Cr3Si-type V3Ge, Cr on the Ge site (Cr_Ge), substituted fraction x = 1/8 by DFT-r2SCAN => unit-cell parameter a 4.726 Å, average nearest-neighbor distance at the 12-coordinate dopant site 2.613 Å, volume change per atom -0.604 %
SrRh6Ge3Si in P-6m2 by DFT-r2SCAN => unit-cell parameter a 7.157 Å, cell parameter along the c axis 3.827 Å